| compound | case | functional | remark | site-projected s spin magnetisation (PAW sphere) [electrons] | p-orbital spin population in the atom's PAW sphere [electrons] | on-site d spin population (PAW sphere) [electrons] |
|---|---|---|---|---|---|---|
| low-density a-InGaZnO4 model with ρ = 5.53 g·cm⁻³ | Ga atom (neighbours O at 1.80, 1.91, 1.94 and 1.95 Å; nearest metal Zn at 2.79 Å; 2.25 Å from the defect) at an O vacancy holding two H (charge +1; as two H on metals; the missing O was bonded to 2 In, 1 Ga and 1 Zn; nearest metals Ga at 1.7 Å, Zn at 2.0 Å, In at 2.6 Å, In at 2.9 Å and Ga at 3.1 Å) | LAK on r2SCAN geometries | a learned potential made the glass; the structure isn't a minimum in HSE06; this form is never the stable one in HSE06 | -0.005 | 0.000 | 0.008 |